Calculated properties

formula & symmetry & system & theory & remark & result \\
\hline
ZnSiN2 & R3m & (11-20)-oriented surface, t_film = 7.6 Å & vdW-DF-cx & - & electron affinity (EA) 4.21 eV \\
CdBeSeTe & P3m1 & Sb substitutional on Te (Sb_Te), substitution level 1/9 & PBE & doubtful & total magnetization of the cell 0.500 μB; highest spin moment of any atom 0.052 μB \\